crystal, symmetry, case, theory, remark, result, experimental value
Pb4Sn3Te7, P-1, "neutral Sn vacancy (site 1 of 2), 28-atom cell", DFT (PBEsol), -, average outward displacement of the defect's nearest neighbors 0.017 angstrom; largest atomic shift in the host crystal 0.148 angstrom, -
W2Mo5CrN8, P3m1, "P substituting for N (site 2 of 8), 3.12% P", DFT (PBEsol), -, density of electronic states g(E) within roughly 0.4 eV on either side of the Fermi level 0.462 states/eV per atom, -
Pb₂SeTe, "P2/m, #10", "I substitutional on Se (site 2 of 2), 1 in 6", PET-MAD-S 1.6 (machine-learned potential), -, ΔE_sub 0.28 eV, -
Nb₉Mo₇, "Pm3̄m, #221", "Ta substitutional on Nb (next to 8 Nb), 1 in 18", DFT (r2SCAN), -, density of electronic states g(E) within roughly 0.4 eV on either side of the Fermi level 0.751 states/eV per atom, -
NbVCu2Ge4, P4mm, "Ta substituting for V, 1 in 4", r2SCAN+rVV10+SOC, doubtful: it includes the strain energy of another functional's geometry, ΔE_sub -0.17 eV, -
Ba₃MgY₃Se₈, "R3̄m, #166", -, DFT (r2SCAN), -, density of electronic states g(E) within roughly 0.4 eV on either side of the Fermi level 0.217 states/eV per atom, -
NiCuIn₄, -, "(101) slab, about 7 Å thick ({111} on the underlying cubic axes)", optPBE-vdW, -, vacuum work function 4.28 eV, -
Mg₂Au₃Ag₃Hg, "Cm, #8", -, DFT (r2SCAN), -, density of electronic states g(E) within roughly 0.4 eV on either side of the Fermi level 0.266 states/eV per atom, -
AcAlS3, C2/m, "Te substituting for S (next to 2 Al), 1 in 18", r2SCAN+rVV10, -, calculated width of the largest electronic gap close to E_F 2.079 eV; calculated occupied-unoccupied gap 2.079 eV, -
Sc₄CP₂(010), "Pbam, #55", 15.5 Å film, HSEsol, -, density of electronic states g(E) within roughly 0.2 eV on either side of the Fermi level 0.591 states/eV per atom, -
Zn₂SeTe, "Cm, #8", "neutral missing Se atom (site 1 of 3), 36-atom cell", DFT (PBEsol), -, calculated width of the largest electronic gap close to E_F 1.044 eV; calculated occupied-unoccupied gap 1.044 eV, "undoped ZnSe0.5Te0.5 (alloy, F-43m): band gap = 2.3 eV"
YB₂C₂, "P4/mbm, #127", "neutral B self-interstitial, 40-atom cell", DFT (r2SCAN), -, density of electronic states g(E) within roughly 0.4 eV on either side of the Fermi level 0.141 states/eV per atom, -
GeCr₂VSe₆, "R3, #146", "neutral H at an interstitial site, 40-atom cell, from the pure elements", DFT (r2SCAN), -, formation energy 0.98 eV, -
TaAs, I41md, "W substituting for Ta, 1 in 18", rev-vdW-DF2, doubtful: it includes the strain energy of another functional's geometry, ΔE_sub 1.39 eV, -
BaRh₂Ga₅, "C2/m, #12", -, DFT (PBEsol), -, cell volume per atom 19.0 Å³/atom, -
TiMo₂TaSi₄, "Pmm2, #25", "neutral missing Si atom (next to 2 Mo, 6 Si, 2 Ta and 2 Ti), 32-atom cell", DFT (PBEsol), -, density of electronic states g(E) within roughly 0.4 eV on either side of the Fermi level 0.544 states/eV per atom, -